Simulation summary

| crystal | space group | system | theory | lowest ω_opt(Γ) (< 0 if imaginary) [cm-1] |
|---|---|---|---|---|
| tetragonal SrAg2S2 | I4_1/amd, No. 141 | +1% [110] uniaxial strain | PET-OMat-S (machine-learned potential) | 24.24 |
| trigonal InGaAlAs3 | P3m1, No. 156 | - | PET-MAD-S 1.6+D3(BJ) (machine-learned potential) | 46.64 |